crystal & symmetry & functional & result \\
\hline
tetragonal Ra7SrO8 & No. 123 & r²SCAN+rVV10 & volume 22 Å³ per atom \\
cubic LiMnPdGe & No. 216 & r2SCAN & density 7.10 g/cm³; cohesive energy 3.62 eV/atom; states at Fermi level 0.229 per eV per atom \\
trigonal K3Bi2Br9 & No. 150 & HSE06 & calculated least direct gap 3.48 eV \\
rhombohedral Li2AgCuF6 & No. 148 & r2SCAN & calculated band gap 0.6 eV \\
rhombohedral ZnNiF6 & No. 148 & r²SCAN+U & formation energy -2.0 eV per atom \\
NaPt3O6 & Cmmm & r2SCAN & volume 12 Å³ per atom \\
monoclinic Br2·H2O & No. 15 & r²SCAN+rVV10 & calculated least direct gap 2.28 eV \\
tetragonal KNbOF3 & No. 99 & PBEsol & largest atomic moment 0.30 μB; magnetisation 0.00 T; lead of parallel spins over the best other order -90 meV per magnetic atom \\